Calculated properties

tetragonal MgF2, Ba on the Mg site / r²SCAN with HSE06 band edges + a polaron self-interaction correction (remark: such peaks were too low in GaN) / PL band maximum ħω_max for radiative capture of a CBM electron in charge state +1 4.95 eV
GaN, Mn–Ca defect pair (Mn_Ga–Ca_Ga), charge +1, spin 1, about Cs symmetry, nucleus: Ga with 4 N at 1.93 to 2.07 Å, 3.17 Å from the atom with the most spin / PBEsol on HSE06 geometries / ⁶⁹Ga quadrupole coupling constant 28.3 MHz / Voronoi spin population of the atom 0.009 electrons
m-ZrO2, Mo on the Zr site, charge +1, spin 1/2, about C1 symmetry, nucleus: O with 1 Mo at 1.88 Å and 2 Zr at 2.20 to 2.22 Å, 1.88 Å from the atom with the most spin / r²SCAN on HSE06 geometries / ¹⁷O quadrupole coupling constant 3.19 MHz / Voronoi spin population of the atom 0.029 electrons
NH2 adsorbed on the unterminated zinc blende ZnS(110) surface, molecularly adsorbed at 0.82 per nm² / r²SCAN+rVV10 / substrate deformation energy E_def,sub 0.29 eV / deformation energy of the adsorbate 0.03 eV / adsorbate-slab interaction energy, excluding deformation energies -1.52 eV / ΔEc,nl on adsorption (nonlocal dispersion term) -0.12 eV / zero-point energy change upon adsorption (ΔZPE) 0.12 eV / highest harmonic ν̃ of the adsorbate 3520 cm^-1
alpha-cristobalite SiO2 (101) surface carrying 4.9 × 10¹⁴ single silanols/cm², gain peak (mostly the Si-O stretch of O bonded to Ge and Si) in the infrared difference spectrum (after less before, reacting groups only, field normal to the surface, 20 cm-1 line width) of the step Ge-O-H* + Hf(NMe2)4 → Ge-O-Hf(NMe2)3* + HNMe2 (earlier: GeCl4 binds at O-H and loses Cl as HCl, then H2O replaces the grafted group's Cl with OH, releasing HCl (three times)), slab model with a cell area of 1.6 nm² / r²SCAN+rVV10 (remark: not checked against measurements; the product may have lower forms) / gain in integrated IR intensity per cell, taken as that of one line of matching height 170 km/mol
the reaction Si2Cl6* → 2 SiCl3* on Si-terminated NiSi2(111) precovered with 15.6 Si per nm², 1.15 nm² cell / harmonic transition-state theory on RPBE//rev-vdW-DF2 (remark: a lower path, on which other bonds change too, may exist; only an estimate, as no saddle converged; may be too fast, as any rise to the separated fragments isn't counted; further bonds break past the saddle; the reactant is unbound in this method, so this means little) / log10 of the forward rate constant in s⁻¹ at 200 °C -16.1 / log10 of the forward rate constant in s⁻¹ at 300 °C -10.7 / log10 of the forward rate constant in s⁻¹ at 400 °C -6.9
Si, Se–Ge defect pair (Se_Si–Ge_Si), spin magnetic moments of 1 and 0 μB in charge states +1 and 0, respectively / HISS / configuration-coordinate difference ΔQ between the q = +1 and q = 0 equilibrium geometries 0.35 amu^½ Å / largest atomic displacement between the +1 and 0 charge states 0.02 angstrom
4-cation-layer (0001) free-standing slab of La2O3 in the hexagonal P-3m1 phase, 1 oxygen each replaced by 2 chlorine on each side per 53 Å² cell, 2×2 in-plane supercell, Miller indices from a 3.9×3.9×6.1 Å cell / one-shot HSE06 on r²SCAN+rVV10 orbitals and geometries (remark: not checked against measurements; the film left that phase as it relaxed, and what it became depends on the search) / surface excess energy per unit area, averaged over the top and bottom surfaces and referenced to the crystal and free HCl and H2O at 0 K -0.075 J m⁻² / energy relative to the bulk hexagonal (P-3m1) phase and free HCl and H2O at 0 K -31.2 meV per cation / E(products) − E(reactants) per O replaced by 2 Cl when the clean slab reacts with HCl and liberates H2O -2.658 eV
clean Au(100) surface after uptake of 23.8 H atoms/nm², in-plane supercell area: 1.34 nm2 / r²SCAN+rVV10 (remark: a rebuilt layer, which a real surface needn't reach) / mean net atomic charge (Bader) before modification, surface Au that gains 1 added H neighbors 0.03 e / mean Bader charge of surface Au bonded to 1 added H, after modification 0.01 e / mean interatomic distance, prior to modification, along the Au–Au back bonds that stay intact, for surface Au binding 1 added H 2.896 angstrom / mean bond distance from surface Au carrying 1 added H to its back-bonded Au neighbours, intact bonds, after modification 2.927 angstrom
wurtzite-type AlN(0001) layer contacted on both sides by grounded HfN(110) electrodes, 8 cation planes thick, rock-salt HfN strained to fit the film, abrupt single-domain model, at the interface that the polarization points toward / r²SCAN+rVV10 (remark: not checked against measurements; the film reconstructed here) / interface distance d from the film's terminal cations to the electrode's first atomic layer 2.18 angstrom / rumpling of the electrode's first atomic plane 0.32 angstrom / net Bader charge on the half of the electrode adjacent to the interface -1.80 e/nm² / mean Bader charge q_Bader of the film's outermost N -2.39 e / furthest extent of the film's nitrogen beyond its last cation layer towards the electrode 0.50 angstrom
subsurface nitrogen occupying an interstitial position in Ti(0001), 1.9 × 10¹⁴ N atoms/cm², most stable position down to a depth of 2.15 Å / rev-vdW-DF2 (remark: this method missed its lab check on pure metals; magnetic, but relaxed without spin) / incorporation energy of N with μ_N = E(NH3) − 3/2 E(H2) (gas-phase molecules, negative when exothermic) -2.77 eV / E − E(N on surface) -0.51 eV
aqueous equilibrium [Au(SO4)(H2O)]⁻ + SO4²⁻ ⇌ [Au(SO4)2]³⁻ + H2O, ligand, in any protonation state: sulfate / ωB97M-V/C-PCM//B3LYP-D4 with no outer waters (remark: the same calculation in ωB97M-V/SMD missed its lab check) / base-10 logarithm of the binding constant K at 25 °C 8.6
reaction [CH3][N]1[SiH]2[N]([CH3])[C]12[CH3]* → [CH3][N]1[Si]2[N]([CH3])[C]12[CH3]* + H* on Co(0001) / harmonic transition-state theory on RPBE//rev-vdW-DF2 (remark: it probably has a faster way to split) / log10 of the reverse rate constant in s⁻¹ at 300 °C, per site at unit coverages 10.7 / log₁₀ of the surface reaction probability per collision from the gas phase at 300 °C 0.0
Ru(0001), with a full layer of H in fcc hollows, N atom (bonded to 3 C and Al) of intact adsorbed AlH3(NMe3), coverage 0.99 per nm² / r²SCAN ΔSCF on r²SCAN+rVV10 geometries (remark: not checked against measurements) / initial-state part of the N 1s shift (relative to N bonded to 3 C and Al in gaseous AlH3(NMe3), after adding the adsorbate-free surface's work function) 1.23 eV
β-Si3N4 in P63/m, hexagonal, O–Hf defect pair (O_N–Hf_Si), charge 0, spin 1/2, on the N site with 3 Si at a mean 1.73 Å, about Cs symmetry, nucleus: Si with 1 O at 1.70 Å and 3 N at 1.70 to 1.71 Å, 3.29 Å from the atom with the most spin / PBEsol on HSE06 geometries (remark: this charge is never the stable one; the isotropic part lacks core polarization) / ²⁹Si Fermi contact term -11.2 MHz / A_dip(²⁹Si) (A∥ = A_iso + 2A_dip) -1.16 MHz
amorphous Si2N2O surface bearing 1.7 NH2 groups, 3.4 OH groups and 3.4 NH groups per square nanometer, etch step (*N)(*O)2Si(OH) + H2O(g) → (*N)(*O)Si(OH)2 + *OH (H2O breaking the Si-O back bond, with a neighbouring group of the surface as the proton's relay), at the silicon atom originally bound to oxygen at 1.62, 1.63 and 1.63 Å and to nitrogen at 1.71 Å, with the 1.63 Å bond being cleaved, 1.18 nm² slab model / rev-vdW-DF2//r²SCAN+rVV10 (remark: r2SCAN+rVV10 missed its lab check on barriers; a lower path may exist; its edge-sharing tetrahedra may be unusually reactive; one patch of a glass that a learned potential made; one site of one small amorphous model; the surface is metastable, as it has a lower form) / forward barrier from the adsorbed state 2.48 eV / ΔE‡ measured from the separated reactants 1.54 eV / back-reaction barrier 1.45 eV
oxidation of the Ge–Si bond in GeH(SiH3)(OH)-SiH3 (a cluster model of SiGe) by aqueous H2O2 in the presence of HF, stepwise oxidation mechanism, with 3 additional explicit waters, etchant as a preformed complex at 1 M / ωB97M-V/SMD//B3LYP-D4 (remark: this method missed its lab check; ωB97M-V's barriers for Ge and SiGe are far above those from measured etch rates) / overall free-energy barrier ΔG‡ (25 °C, largest climb from the reactants or any earlier minimum) 76.5 kJ/mol / per-bond log10 TST rate (rate in s⁻¹) for 1 M preassociated etchant at T = 25 °C -0.6
Ag(111) (clean surface), ordered monolayer of the sulfonic acid C18H38O3S (R-SO3H → RSO3* + ½ H2, R = octadecyl) / rev-vdW-DF2 (remark: not checked against measurements; a small difference, which magnifies errors) / differential reaction energy per molecule from 3.47 to 3.97 molecules/nm² (negative = favorable) -1.8 eV / differential reaction energy per molecule from 3.97 to 4.63 molecules/nm² (negative = favorable) -2.7 eV
CoAl in Pm-3m, cubic, brittle cleavage parallel to the (111) crystallographic plane, cleavage between adjacent Al and Co planes spaced 0.81 Å apart / r²SCAN+rVV10 on r²SCAN geometries (remark: not checked against measurements; alternating moments, which are left out, would lower it) / unrelaxed work of separation (both surfaces combined) 6.90 J m⁻² / peak cohesive stress in unrelaxed cleavage, approximated by the stress at r2SCAN's peak-stress opening 40.7 GPa
aqueous-phase In–O bond scission by HF2⁻ in the indium silicate model cluster [In(OH)3-OSi(OH)3]⁻, 3 additional explicit waters, etchant concentration 1 mol/L, via initial coordination of the entering group to the metal / ωB97M-V/SMD//B3LYP-D4 (remark: this method missed its lab check; continuum solvation is poor at so high a charge; includes the metal's uptake of water; the metal may hold too few waters; forms with a further bridge, which can be much lower, were left out) / electronic energy of the pre-reaction complex with respect to the separated reactants -111.5 kJ/mol / electronic energy ΔE of intermediate 1 (bond unbroken, new ligand other than H₂O on the metal centre) with respect to the free reactants -115.0 kJ/mol / ΔE_elec of TS3 relative to the reactant asymptote, In-O bond rupture and 2 H transfers -71.1 kJ/mol
c-BN, Mg–C defect pair (Mg_B–C_B), charge -1, spin 1/2, about C1 symmetry, nucleus: B with 4 N at 1.50 to 1.58 Å, 2.36 Å from the atom with the most spin / r²SCAN on HSE06 geometries (remark: this charge is never the stable one) / ¹¹B nuclear quadrupole coupling eQV_zz/h -0.41 MHz / Voronoi spin population of the atom 0.023 electrons
AlN(0001) surface with F at three-quarter coverage with respect to the top Al layer, recoil ejection of AlF2 from the surface, whole AlF2 group kicked away from the surface along its normal, ligands shared with neighbours included, 3 Al-N and 2 F-Al surface bonds, Al 1.69 Å below the topmost atom, 1.00 nm² slab cell at 0 K / r²SCAN+rVV10 on r²SCAN geometries (remark: not checked against measurements) / frozen-geometry removal energy E_rem of neutral AlF2 14.17 eV
Pca2_1 Hf0.5Zr0.5O2 (111) slab in vacuum (5 cation layers), polar c axis, alternating Hf/Zr planes, 2 × (O → NH) per 45 Å² surface cell on each side / r²SCAN+rVV10 (remark: not checked against measurements) / cation layer 2–3 spacing change vs. bulk (layer 1 at the positive polar face) 0.4 % / cation layer 3–4 spacing change vs. bulk (layer 1 at the positive polar face) -0.5 % / cation layer 4–5 spacing change vs. bulk (layer 1 at the positive polar face) -0.2 %
amorphous 5:1:3 indium-gallium-zinc oxide, O atom (bonded to 3 In; to 3 In and 1 Zn without the defect; 1.77 Å from the defect) at an O vacancy (charge +2; the missing O was bonded to 3 In and 1 Zn; nearest metals Zn at 2.1 Å, In at 2.5 Å, In at 2.6 Å, In at 2.8 Å and Zn at 3.1 Å) / r2SCAN (remark: not checked against measurements; a learned potential made the glass; includes a lasting rearrangement of the glass; without the cell's charged background, about 0.2 eV higher per unit of positive charge; with the core hole its sign may differ) / initial-state ΔBE(O 1s) vs. the O mean in the defect-free film 0.35 eV / initial-state O 1s core-level binding energy shift relative to the same atom in the defect-free structure 0.23 eV
RhSi in Pnma, orthorhombic, one Ar atom captured by the Si monovacancy, Ar neighbors: 6 Rh + 4 Si, incl. vacancy formation energy, μ(Ar) from Ar(g), μ(Si) from elemental Si / r2SCAN (remark: not checked against measurements) / solution energy without ZPE correction 7.48 eV / zero-point-corrected energy of solution ΔE_sol 7.52 eV
antipolar orthorhombic (Pbca) ZrO2 with Gd on 12.5% of the cation sites and compensating vacancies on 3.12% of the O sites, clamped to the polar phase's (001) plane at 0% biaxial strain, in its own lowest orientation, one quasi-random Zr28Gd4O62 cell / HSE06 on r²SCAN+rVV10 geometries (remark: not checked against measurements; a more distorted form of the stress-free polar phase is lower) / energy above the polar Pca2_1 film -9.2 meV per formula unit
Hf in P63/mmc, hexagonal, O interstitial at the (0001) I2 stacking fault / r2SCAN / nearest-neighbour distance of O at the lowest-energy site in the fault 2.225 angstrom / dNN(O) far from the fault 2.249 angstrom / defect relaxation volume away from the fault, in the bulk-like region 2.6 Å3
amorphous Ga-Zn mixed oxide with a molar Ga-to-Zn ratio of 5:1, O atom (bonded to 3 Ga; 3.36 Å from the defect) at an O vacancy holding one H (charge -1; as H on metal; the missing O was bonded to 3 Ga; nearest metals Ga at 1.8 Å, Ga at 1.8 Å, Ga at 1.9 Å, Zn at 3.6 Å and Ga at 3.6 Å) / HSE06 on r²SCAN geometries (remark: such values missed their lab check; a learned potential made the glass; metals trap two of the electrons) / nuclear quadrupole coupling constant C_Q of ¹⁷O 5.69 MHz
amorphous In-Ga-Zn oxide (In:Ga:Zn = 2:1:3), O atom (bonded to 1 Ga and 2 Zn; to 1 Ga and 3 Zn without the defect; 2.23 Å from the defect) at an O vacancy (charge +2; the missing O was bonded to 2 Ga and 2 Zn; nearest metals Ga at 1.9 Å, Zn at 2.4 Å, Ga at 2.4 Å, Zn at 2.5 Å and Zn at 3.6 Å) / r2SCAN (remark: not checked against measurements; a learned potential made the glass; includes a lasting rearrangement of the glass; without the cell's charged background, about 0.2 eV higher per unit of positive charge; with the core hole its sign may differ) / initial-state ΔBE(O 1s) vs. the O mean in the defect-free film -0.34 eV / initial-state O 1s core-level binding energy shift relative to the same atom in the defect-free structure -0.03 eV
monoclinic HfO2 in P21/c, Ba on Hf's site next to Nb on Hf's site, charge -2, spin 1/2, about C1 symmetry, nucleus: O with 1 Hf at 1.99 Å, 1 Nb at 1.99 Å and 1 Ba at 2.55 Å, 1.99 Å from the atom with the most spin / PBEsol on HSE06 geometries / Fermi contact hyperfine coupling a_iso of ¹⁷O 4.94 MHz / ¹⁷O anisotropic HFCC A_aniso (A∥ = A_iso + 2A_aniso) -4.86 MHz / Voronoi spin population of the atom 0.046 electrons
three-step thermal ALD of Cu on the Cu(111) surface with sequential [CuI]3, CH3CH2I and H2 exposures, doses: 10 Pa for 2 s then 100 Pa for 10 s then 100 Pa for 10 s, with 5 s purges / a mean-field microkinetic model on optB88-vdW//rev-vdW-DF2 (worse than guessing on published processes) (remark: this model missed its lab check; growth may be false or begin too cold, as the functionals may put it too far downhill; no growth of Cu) / net Cu growth per cycle at 100 °C 0.00 atoms/nm² / net Cu growth per cycle at 200 °C 0.0061 atoms/nm²
dissociation of adsorbed HF into adsorbed F and H on Si-terminated ZrSi2(021), lattice axes ordered c < a < b / optB88-vdW//rev-vdW-DF2 (remark: the same calculation in rev-vdW-DF2 missed its lab check) / Ea from the adsorbed reactant 0.01 eV / transition-state energy relative to the gas-phase reactant -0.44 eV